[PBEsol + Landauer transport] S at the Σ7 (111) twist grain boundary in fcc Cu, substitutional solute on the Cu site, 2.58 atoms nm⁻² (remark: the same calculation in r2SCAN missed its lab check on pure metals' clean boundaries; the solute changed the boundary's structure; may not be converged): Δγ_GB (specific resistance change from the clean GB) = 0.237 fΩ m², area-normalized resistance = 0.343 fΩ m², 1 − T̄ (T̄ = mean electron transmission probability) = 27.6 %, areal Landauer conductance = 0.8055 ×10¹⁵ S/m²
[r²SCAN + Landauer transport] W_Ni substitutional defect at the (110) twin boundary of MnP-type NiSi, 1.47 solutes per nm² of boundary (remark: this method missed its lab check on pure metals' clean boundaries; may not be converged): Δγ_GB (specific resistance change from the clean GB) = 0.4 fΩ m², area-normalized resistance = 1.57 fΩ m², 1 − T̄ (T̄ = mean electron transmission probability) = 48.8 %, areal Landauer conductance = 0.3099 ×10¹⁵ S/m²
[r²SCAN + Landauer transport] O impurity on an interstitial site at the 35.4° Σ27 (1 4̄ 1)/(1̄1 4̄ 5) asymmetric boundary in bcc Mo, number 8 of 87 candidate sites, most stable first, ranked by a machine-learned force field, solute areal density 0.79 nm⁻² (remark: this method missed its lab check on pure metals' clean boundaries): Δγ_GB (specific resistance change from the clean GB) = 0.039 fΩ m², area-normalized resistance = 0.983 fΩ m², mean reflection coefficient for electrons arriving from the (1 4̄ 1) grain = 54.9 %, mean reflection coefficient for electrons arriving from the (1̄1 4̄ 5) grain = 54.2 %, areal Landauer conductance = 0.5545 ×10¹⁵ S/m²
[LAK + Landauer transport] C-decorated hcp Ru (10 9̄ 1̄ 7)/(5 1̄1 6 7) 22° asymmetric GB, lowest arrangement found, 3.37 solute atoms per nm² (remark: the same calculation in r2SCAN missed its lab check on pure metals' clean boundaries): Δγ_GB (specific resistance change from the clean GB) = -0.013 fΩ m², area-normalized resistance = 0.651 fΩ m², mean reflection coefficient for electrons arriving from the (10 9̄ 1̄ 7) grain = 50.3 %, mean reflection coefficient for electrons arriving from the (5 1̄1 6 7) grain = 51.5 %, areal Landauer conductance = 0.7817 ×10¹⁵ S/m²
[r²SCAN + Landauer transport] fluorite CoSi₂ Σ11 (113)[11̄0] symmetric tilt boundary with Ru replacing Co, 1.07 solutes per nm² of boundary (remark: this method missed its lab check on pure metals' clean boundaries; may not be converged): Δγ_GB (specific resistance change from the clean GB) = -0.23 fΩ m², area-normalized resistance = 1.75 fΩ m², 1 − T̄ (T̄ = mean electron transmission probability) = 58.4 %, areal Landauer conductance = 0.3334 ×10¹⁵ S/m²
[PBEsol + Landauer transport] Mn in fcc Rh (at the Σ7 (321)[1̄11] STGB), substitutional solute on the Rh site, 1.23 atoms nm⁻² (remark: the same calculation in r2SCAN missed its lab check on pure metals' clean boundaries; what a magnetic solute adds depends strongly on the functional; may not be converged): Δγ_GB (specific resistance change from the clean GB) = 0.030 fΩ m², area-normalized resistance = 0.536 fΩ m², 1 − T̄ (T̄ = mean electron transmission probability) = 55.2 %, areal Landauer conductance = 1.029 ×10¹⁵ S/m²
[r²SCAN + Landauer transport] O_i at the Σ9(221)[11̄0] STGB in NiAl (CsCl type), 1.35 solutes per nm² of boundary (remark: this method missed its lab check on pure metals' clean boundaries; a lower structure may exist; may not be converged): Δγ_GB (specific resistance change from the clean GB) = 0.050 fΩ m², area-normalized resistance = 1.16 fΩ m², 1 − T̄ (T̄ = mean electron transmission probability) = 55.2 %, areal Landauer conductance = 0.4751 ×10¹⁵ S/m²
[LAK + Landauer transport] Σ75 52.2° asymmetric (3 4̄ 0)/(2 1̄1 10) GB in fcc Ir with segregated F, lowest arrangement found, 3.61 solute atoms per nm² (remark: the same calculation in r2SCAN missed its lab check on pure metals' clean boundaries; the solute changed the boundary's structure): Δγ_GB (specific resistance change from the clean GB) = 0.151 fΩ m², area-normalized resistance = 0.767 fΩ m², mean reflection coefficient for electrons arriving from the (3 4̄ 0) grain = 60.7 %, mean reflection coefficient for electrons arriving from the (2 1̄1 10) grain = 60.1 %, areal Landauer conductance = 0.7875 ×10¹⁵ S/m²